First-principles data

We ran r2SCAN on an O atom (bonded to 2 In and 1 Ga; 2.92 Å from the defect) at an O vacancy holding one H (charge -1; as H on metal; the missing O was bonded to 2 In and 1 Ga; nearest metals Ga at 1.9 Å, In at 2.0 Å, In at 2.2 Å, Zn at 3.3 Å and Zn at 3.4 Å) in low-density a-InGaZnO4 (ρ = 4.75 g/cm³) (remark: such values missed their lab check; a learned potential made the glass; the structure isn't a minimum in HSE06; metals trap two of the electrons, and in HSE06 such forms are almost never as stable as charge +1) and found that its ¹⁷O NMR quadrupolar coupling parameter C_Q is 4.83 MHz and its asymmetry ηQ of the quadrupole coupling tensor is 0.85.